First-principles data

tetragonal (P42/nmc) phase of ZrO2 doped with Er on 6.25% of cation sites, with 1.56% of the O sites vacant for charge compensation, clamped to the polar phase's (001) plane at -2% biaxial strain, in its own lowest orientation, one quasi-random Zr30Er2O63 cell by r2SCAN+rVV10 -> mean net Bader charge of Er 2.23 e, mean net Bader charge of Zr 2.69 e, mean net Bader charge of O -1.35 e
tetragonal (P42/nmc) Hf0.5Zr0.5O2 with Er on 6.25% of the cation sites and compensating vacancies on 1.56% of the O sites, clamped to the polar phase's (001) plane at -2% biaxial strain, in its own lowest orientation, one quasi-random Hf15Zr15Er2O63 cell by r2SCAN+rVV10 -> mean net Bader charge of Er 2.23 e, mean net Bader charge of Hf 2.73 e, mean net Bader charge of Zr 2.70 e, mean net Bader charge of O -1.36 e